* (2×2) phase of fcc-site O on Ir(111) at 1/4 ML coverage, surface Ir atom (bonded to 9 Ir, and to P of the adsorbate; 1.0 Å below the adsorbate-free surface's top heavy atom) beside intact adsorbed PCl3, coverage 0.98 per nm²: PBEsol ΔSCF on r2SCAN+rVV10 geometries (remark: its lab check passed, but had no case like this; at best metastable, as a reacted form is lower) core-level Ir 4f7/2 binding energy (from the Fermi level, calibrated to one measured line) 60.64 eV, core-level Ir 4f7/2 binding-energy shift (relative to the substrate's own line) -0.17 eV